DFT results

MACE-MPA-0 (machine-learned potential) run on Ru1 Ta3 (space group P4/mmm, #123), biaxially strained by -0.75% in the (001) plane finished: strain energy = 2.668 meV atom⁻¹, mean in-plane stress σ_∥ (positive = tensile) = -3.323 GPa
r2SCAN+D3(BJ) run on Cl1 Ge1 H3 (space group Cmc21, #36), biaxially strained by -2% in the (001) plane finished: strain energy = 0.557 meV atom⁻¹, mean in-plane stress σ_∥ (positive = tensile) = -0.287 GPa
PBEsol run on Ca1 O6 P1 Pd1 (space group P312, #149), biaxially strained by -1.2% in the (0001) plane finished: strain energy = 3.607 meV atom⁻¹, mean in-plane stress σ_∥ (positive = tensile) = -4.238 GPa
r2SCAN run on S6 Se1 Sn7 (space group R-3, #148), biaxially strained by +2.25% in the (11-20) plane finished: strain energy = 6.294 meV atom⁻¹, mean in-plane stress σ_∥ (positive = tensile) = 1.673 GPa
PET-OMAD-S (machine-learned potential) run on D1a WNi4, biaxially strained by -1.5% in the (110) plane finished: strain energy = 5.888 meV atom⁻¹, mean in-plane stress σ_∥ (positive = tensile) = -5.662 GPa
PBEsol run on Nb1 Te4 (space group P4/mcc, #124), biaxially strained by +0.75% in the (100) plane finished: strain energy = 0.472 meV atom⁻¹, mean in-plane stress σ_∥ (positive = tensile) = 0.533 GPa
PBEsol run on scheelite SrWO4, biaxially strained by -1.2% in the (110) plane finished: strain energy = 2.019 meV atom⁻¹, mean in-plane stress σ_∥ (positive = tensile) = -1.431 GPa
r2SCAN run on Cd3 Mg2 S3 Se2 (space group Imm2, #44), +1% uniaxial deformation along [001] finished: strain energy = 0.180 meV atom⁻¹, uniaxial stress σ (positive in tension) = 0.257 GPa